{"compound": "CrMgRbF6", "space_group": "P312", "method": "mBEEF", "calculated widest gap near the Fermi level [eV]": 3.589, "calculated gap between filled and empty levels [eV]": 3.589}
{"compound": "AlZnMg6", "space_group": "Cmmm", "method": "HSE06", "density of states within about 0.4 eV of the Fermi level [states/eV per atom]": 0.318}
{"compound": "alpha2-AlTi3(10-10) slab", "system": "4.9 Å film", "method": "EAM (force field)", "surface energy [J/m²]": 1.35}
{"compound": "AlCu2Co", "space_group": "R3m", "method": "EAM (force field)", "bulk modulus [GPa]": 88}
{"compound": "ZnHg2S3(0 1 0) slab", "space_group": "Cmc2_1", "system": "10.5 Å film", "method": "r2SCAN", "surface energy [J/m²]": 0.29}
{"compound": "VHf3CN3", "space_group": "Amm2", "system": "neutral vacant vanadium site, 32-atom cell", "method": "PBEsol", "remark": "doubtful", "density of states within about 0.4 eV of the Fermi level [states/eV per atom]": 0.295, "spin polarisation near the Fermi level [%]": 4.50, "net spin moment of the cell [μB]": 0.216, "largest spin moment on one atom [μB]": 0.852}
{"compound": "Al4NiRh2Ru", "space_group": "Amm2", "system": "Li substituting for Ni, 1 in 4", "method": "PET-OMat-S (machine-learned potential)", "substitution energy [eV]": 0.76}
{"compound": "Ti2ZnN", "space_group": "P63/mmc", "method": "GAM", "density of states within about 0.2 eV of the Fermi level [states/eV per atom]": 0.520}
{"compound": "AgIrSc2", "space_group": "P4/mmm", "system": "In substituting for Ir, 1 in 8", "method": "PBEsol", "density of states within about 0.4 eV of the Fermi level [states/eV per atom]": 0.660}
{"compound": "TaPdCu4", "space_group": "F-43m", "system": "neutral Pd-on-Ta antisite, 24-atom cell", "method": "MS0", "density of states within about 0.4 eV of the Fermi level [states/eV per atom]": 0.455}
{"compound": "PtRbCsC2(11-20) slab", "space_group": "P3m1", "system": "5.5 Å film", "method": "PBEsol", "electron affinity [eV]": 0.61}
{"compound": "Sr5N2Se2", "space_group": "C2/m", "method": "GLLB-SC", "mean electron effective mass [electron masses]": 0.32}
{"compound": "Cu2AgPS4", "space_group": "I-42m", "system": "Cd substituting for Cu, 1 in 8", "method": "PBEsol", "substitution energy [eV]": 1.01}
{"compound": "ZnTaTi2(1 1 0) slab", "space_group": "P4/mmm", "system": "6.8 Å film", "method": "PBEsol+DMFT", "largest lasting moment of a d shell in the paramagnet [μB]": 0.311, "largest instantaneous moment of a d shell [μB]": 1.718, "mass enhancement of the quasiparticles": 1.177}
{"compound": "Pd4SrSi2(0 0 1) slab", "space_group": "P4_2/mnm", "system": "9.4 Å film", "method": "HSE12s", "calculated band gap [eV]": 0.00}
{"compound": "Sc5SiSe4S", "space_group": "C2/m", "method": "MACE-MPA-0 (machine-learned potential)", "transverse speed of sound in a polycrystal [km/s]": 3.358, "elastic Debye temperature [K]": 396.0}